Calculated properties

Task: estimate the PET-OMAD-S (machine-learned potential) result for ordered Zr0.5Ti0.5O2 (space group Cmmm, #65) ((100)-plane biaxial strain: +1.6%).
Answer: volume per atom 11.8 Å3/atom